Formula & Symmetry & measured & Functional & Modulus of rigidity [GPa] & Young's modulus (Y) [GPa] \\
\hline
U3Si & I4/mmm & U3Si (I4/mcm): Young's modulus 189.27 GPa (293 K) & DFT (PBEsol) & 77 & 198 \\